Simulation summary

According to DFT-HSE06, a vacancy–O defect pair (v<sub>Al</sub>–O<sub>N</sub>) in aluminum nitride (AlN) (charge +1, spin 3/2, about Cs symmetry, nucleus: Al with 4 N at 1.88 to 1.90 Å, 1.9 Å from the atom with the most spin, mean of 2 alike) (remark: a state with opposed spins is lower; the ground state is unsure) has an e²qQ/h of ²⁷Al of 4.56 MHz, an EFG asymmetry parameter η of 0.16, a ∫(ρ↑ − ρ↓) dV over the atom's Voronoi cell of 0.002 electrons, a N<sub>s</sub>↑ − N<sub>s</sub>↓ in the atom's PAW sphere of -0.003 electrons, a p-projected spin magnetization within the atom's PAW sphere of -0.005 electrons and a d-orbital spin population in the atom's PAW sphere of 0.004 electrons.

According to DFT-HSE06, a H–Mg defect pair (H<sub>i</sub>–Mg<sub>Al</sub>) in alpha-aluminum oxide (R-3c) (charge -1, spin 1/2, about C3 symmetry, nucleus: Al with 6 O at 1.88 to 1.97 Å and 1 H at 1.91 Å, 1.91 Å from the atom with the most spin) (remark: this charge is never the stable one) has an e²qQ/h of ²⁷Al of 0.91 MHz, an EFG asymmetry parameter η of 0.00, a ∫(ρ↑ − ρ↓) dV over the atom's Voronoi cell of 0.004 electrons, a N<sub>s</sub>↑ − N<sub>s</sub>↓ in the atom's PAW sphere of -0.003 electrons and a d-orbital spin population in the atom's PAW sphere of 0.006 electrons.